DFT results

According to r2SCAN ΔSCF on r2SCAN+rVV10 geometries, a Si atom (bonded to 4 O) of intact adsorbed Si(OEt)4 on clean Ru(0001) surface (0.99 nm⁻² coverage) (remark: not checked against measurements) has an initial-state part of the Si 2p3/2 shift (relative to Si bonded to 4 O in gaseous Si(OEt)4, after adding the adsorbate-free surface's work function) of 3.00 eV.